Calculated properties

S on Si's site next to interstitial N in diamond cubic Si in Fd-3m (in its lowest form at each charge) was studied in HSE, where its change in formation energy at a hydrostatic volume change of -1.5% (charge 0) equals 86 meV, its change in formation energy at a hydrostatic volume change of +1.5% (charge 0) equals -89 meV and its change in formation energy at -1% strain under uniaxial stress along [110] in the most favourable orientation (charge 0) equals -35 meV.

Sn on Zn's site in ZnTe in F-43m (in its lowest form at each charge) was studied in HSE (remark: not checked against measurements), where its change in formation energy at a hydrostatic volume change of -1.5% (charge +1, Fermi level at the valence band top) equals 116 meV, its change in formation energy at a hydrostatic volume change of +1.5% (charge +1, Fermi level at the valence band top) equals -111 meV, its change in formation energy at -2% biaxial strain in the (001) plane (charge +1, Fermi level at the valence band top) equals 196 meV, its change in formation energy at +2% biaxial strain in the (001) plane (charge +1, Fermi level at the valence band top) equals -46 meV, its change in formation energy at -1% strain under uniaxial stress along [110] (charge +1, Fermi level at the valence band top) equals 81 meV and its change in formation energy at +1% strain under uniaxial stress along [110] (charge +1, Fermi level at the valence band top) equals -12 meV.